Pt3V2 (#139)
functional: MACE-MPA-0 (machine-learned potential)
enthalpy of formation: -0.53 eV/atom